DFT results

Compound; Symmetry; Method; Result
CrCu11; P2/c; DFT (r2SCAN); bulk elastic modulus 153 GPa
CsCd4Fe5S12; P1; hybrid DFT (HSE06); theoretical electronic band gap 2.11 eV
HfWO4; P21/c; DFT (r2SCAN); bulk elastic modulus 230 GPa
CuIr2O5; Pmma; DFT (r2SCAN); "largest atomic magnetic moment 0.38 Bohr magnetons; μ_0M 0.02 T; absolute value of the spin polarization at E_F 14 %"